First-principles data

S substituting for Al at the Σ5 (210)[001] symmetric tilt grain boundary in NiAl with the CsCl structure (one segregated atom for every 0.73 nm² of boundary) was studied in PBEsol (remark: not checked against measurements), where its segregation energy from a substitutional site in bulk NiAl (negative if bound) (most stable site) equals -1.64 eV.